Simulation summary

LiCa3Ni (1 0 2) surface (P21/m), without spin polarization by r2SCAN -> specific surface energy 0.50 J/m2
Sr3SbBO3 (11-28) surface (P63/mmc) by r²SCAN+rVV10 -> specific surface energy 0.96 J/m2
CaGe3Se4 (R3m), (10-14) surface by r2SCAN -> specific surface energy 0.40 J/m2
Zr4Zn2O (0 0 1) surface (P4/mmm) by r2SCAN -> specific surface energy 1.69 J/m2
CdZn2S3 (1 0 1) surface (Cc) by r2SCAN -> specific surface energy 0.51 J/m2
Mg2Zn3SeS4 (0 1 0) surface (Cm) by r²SCAN+rVV10 -> specific surface energy 0.68 J/m2
Ca2HoZn3 (1 1 0) surface (P4/mmm) by r2SCAN -> specific surface energy 0.89 J/m2
Pr2Ir3Al9 (Cmcm), (310) surface by r2SCAN -> specific surface energy 1.61 J/m2
beta-Mn-type Mo3Re2C (2 2 1) surface by r2SCAN -> specific surface energy 2.97 J/m2
Tl2Cu2SnTe4 (Fmm2), (110) surface by r2SCAN -> specific surface energy 0.17 J/m2
KMg5Ga3 (Cmcm), (041) surface by r2SCAN -> specific surface energy 0.60 J/m2
Hg3BeSe4 (I-42m), (101) surface by r²SCAN+rVV10 -> specific surface energy 0.43 J/m2
YSc2Te (0 0 1) surface (Cmcm) by r²SCAN+rVV10 -> specific surface energy 1.17 J/m2
Fe2NiB (I-4), (130) surface by r2SCAN -> specific surface energy 2.50 J/m2
ordered Mg0.125Zn0.875O (10-10) surface (P3m1), alternate slab termination by r2SCAN -> specific surface energy 1.20 J/m2
KBaAg2Te4 (1 0 5) surface (I4mm) by r²SCAN+rVV10 -> specific surface energy 0.45 J/m2